Simulation summary

PET-OMAD-S (machine-learned potential) gives a (10-11)-oriented surface of Ir3Sn4 (No. 166) (film thickness 7.1 Å) a surface energy of 1.03 J/m².